Simulation summary

Crystal; Symmetry; System; Theory; Mean distance from Ta to its 4 nearest neighbours [Å]
Ta2Nb2CN2; Pmm2; m/n superlattice, m = 2, n = 2; DFT-PBEsol; 2.176